| Crystal | Symmetry | Theory | Remark | ΔE_mix vs. R3̄m NaAcTe₂ and R3̄m NaLaTe₂ [meV/atom] |
|---|---|---|---|---|
| Ac₂LaNa₃Te₆ | C2/m | rev-vdW-DF2 | doubtful: it includes the strain energy of another functional's geometry | 1.694 |